Computed values

Crystal  Symmetry  Theory  Principal EFG component V_zz at the Cu site [×10²¹ V/m²]  Asymmetry parameter of the electric field gradient at Cu  Absolute value of the nuclear quadrupole coupling constant of copper [MHz]  Cu NQR frequency ν_NQR (highest line) [MHz]
CuPd12Y3  P4/mmm  r2SCAN  -0.68  0.00  3.60  1.80